Simulation summary

| Formula | Space group | Method | Density of states within about 0.4 eV of the Fermi level [states/eV per atom] |
|---|---|---|---|
| Pt3ZnSb2 | Cmcm | r2SCAN+rVV10+SOC | 0.363 |
| rhombohedral Co3U | R-3m | DFT-PBEsol | 1.607 |